Simulation summary

At the r2SCAN+rVV10 level, a zero-bias MIM junction of FE Hf$_{0.5}$Zr$_{0.5}$O$_{2}$(001) (Pca2_1) with W(110) on both sides (8 cation planes thick, ordered alloy, bcc W strained to fit the film, abrupt single-domain model, polarization counted from cubic fluorite, with 1/6 O removed for each outermost cation at its top interface, polarized toward the top interface, at the interface that the polarization points away from) (remark: not checked against measurements) shows an areal density of Hf(film)–W(electrode) contacts of 15.1 per nm², a minimum Hf(film)–W(electrode) interatomic distance d$_{min}$ of 2.95 Å and a mean separation of film Hf and electrode W atoms in contact across the interface of 3.52 Å.